Calculated properties

Mo4TlB4 in Immm by r2SCAN, for its lowest face -> surface energy 0.33 J/m², work function 4.03 eV
rhombohedral calcium orthotellurate in No. 148 by r2SCAN, for its lowest face -> surface energy 1.17 J/m², ionisation energy of the face 4.81 eV
rhombohedral Ti₂CN in No. 166 by r2SCAN, for its lowest face -> surface energy 1.57 J/m², work function 3.41 eV
CuInSe2 in Pmc21 by r2SCAN+rVV10, for its lowest face -> surface energy 0.31 J/m², ionisation energy of the face 5.01 eV
orthorhombic W₂ReSi₆ in No. 69 by r2SCAN, for its lowest face -> surface energy 1.63 J/m², work function 5.10 eV
rhombohedral Na₂Sr₃LaCuZn₄Si₅ in No. 160 by r2SCAN+rVV10, for its lowest face -> surface energy 0.25 J/m², work function 1.74 eV
tetragonal BaZrSn in No. 129 by r2SCAN+rVV10, for its lowest face -> surface energy 0.30 J/m², work function 2.13 eV
GaTaW8Se3S15 in P-3m1 by r2SCAN, for its lowest face -> surface energy 0.03 J/m², ionisation energy of the face 5.40 eV
trigonal Ba₂Zr₂Al₇ in No. 164 by r2SCAN, for its lowest face -> surface energy 0.17 J/m², work function 2.32 eV
trigonal MgTi₂N₃ in No. 164 by r2SCAN, for its lowest face -> surface energy 1.33 J/m², work function 2.97 eV
BeCN2 in P-3c1 by r2SCAN, for its lowest face -> surface energy 0.37 J/m², ionisation energy of the face 5.85 eV
RbNaSi4O9 in R3 by r2SCAN, for its lowest face -> surface energy 0.34 J/m²
rhombohedral Sc₁₃Hf₁₅N₂₉ in No. 160 by r2SCAN+rVV10, for its lowest face -> surface energy 0.39 J/m², work function 6.77 eV
Ti2GeSi3 in Pmma by r2SCAN, for its lowest face -> surface energy 1.15 J/m², work function 4.16 eV
layered perovskite strontium pyroniobate in No. 36 by r2SCAN, for its lowest face -> surface energy 0.46 J/m², ionisation energy of the face 6.85 eV
monoclinic Sr₂MgN₂ in No. 11 by r2SCAN+rVV10, for its lowest face -> surface energy 0.66 J/m², ionisation energy of the face 2.12 eV
monoclinic W₃SbSe₅ in No. 8 by r2SCAN+rVV10, for its lowest face -> surface energy 0.22 J/m², work function 5.20 eV
trigonal Mg₅Ti₂Nb₂C₃O₆ in No. 164 by r2SCAN, for its lowest face -> surface energy 1.28 J/m², work function 2.19 eV
trigonal Na₂Ba₄C₁₂H₇ in No. 164 by r2SCAN+rVV10, for its lowest face -> surface energy 0.38 J/m², work function 3.33 eV
PbO2 in P-1 by r2SCAN, for its lowest face -> surface energy 0.25 J/m²
rock-salt HfN in Fm-3m by r2SCAN, for its lowest face -> surface energy 1.67 J/m², work function 2.11 eV; vs experiment: work function 3.7 eV
Hf3Sn2B4 in P-6m2 by PBEsol, for its lowest face -> surface energy 0.76 J/m², work function 4.77 eV
hexagonal Hf₄C₃As in No. 194 by r2SCAN, for its lowest face -> surface energy 1.96 J/m², work function 5.61 eV
Zr6TlAl6C9Sb2 in P-3m1 by r2SCAN+rVV10, for its lowest face -> surface energy 0.39 J/m², work function 3.94 eV